Simulation summary

We ran PBEsol on r2SCAN geometries on substitutional Si on the Mo site in amorphous Mo2C (site-averaged) (remark: not checked against measurements; a learned potential made the glass; sites were chosen for an easy hop of the host's atom) and found that its barrier to hop into a neighbouring Mo vacancy is 0.66 eV.